{"formula": "ordered Sr3Mg0.5Cd0.5", "sg": "P4/mmm, no. 123", "xc": "linear response in PBEsol", "electron-phonon coupling constant λ": 0.18}
{"formula": "Pd2LiH2", "sg": "I4/mmm, no. 139", "xc": "linear response in PBEsol", "electron-phonon coupling constant λ": 0.35}
{"formula": "CuAl2-type In2Cu", "xc": "linear response in PBEsol", "electron-phonon coupling constant λ": 0.47}
{"formula": "InPb3Te4", "sg": "Pm-3m, no. 221", "xc": "linear response in PBEsol", "electron-phonon coupling constant λ": 1.44}